Formula	Space group	Case	Theory	Remark	Result
FeLaGe₃	I4mm	-	DFT-PBEsol	-	density of states within about 0.2 eV of the Fermi energy 0.494 states/eV per atom
ordered Sc₀.₇₅Al₀.₂₅N	C2/m	-	DFT-PBEsol	-	cell volume per atom 10.5 Å³ per atom
AuLaSe₂	Pnnm	-	DFT-r2SCAN	without LO-TO splitting	highest phonon wavenumber at q = 0 (without LO–TO splitting) 227 1/cm
ordered Sr₀.₅Ca₀.₅O	R3̄m	-	HSE12	-	calculated direct gap Eg,dir 5.670 eV
TiNbS₃Te	P3m1	-	r2SCAN+D3(BJ)	-	incompressibility 45 GPa
LaPtIrP2	I-4m2	-	vdW-DF2	-	formation energy per atom -0.69 eV per atom
ordered Cd₀.₅Hg₀.₅S	C2	+2.4% biaxial strain in the (010) plane	DFT-HSE06	-	calculated direct gap Eg,dir 1.651 eV
AuCsTeSe₂	C2/c	-	DFT-PBEsol	-	Debye characteristic temperature from elastic data 117.8 K
AgGa2PSe2	I-4m2	-	DFT-r2SCAN	-	calculated direct gap Eg,dir 0.734 eV
HgCu₂SiSTe₂Se	Cm	+3.6% shear strain between [001] and [010]	HISS	-	calculated direct gap Eg,dir 1.333 eV; strain energy per atom 2.903 meV atom⁻¹; shear component of the stress tensor 1.057 GPa
Cu₃ZnLa₂	Pmm2	-	PET-OMat-S (machine-learned potential)	-	incompressibility 60 GPa
PbAuCl₃	Pm	-	DFT-PBEsol	-	electron band mass 1.32 m₀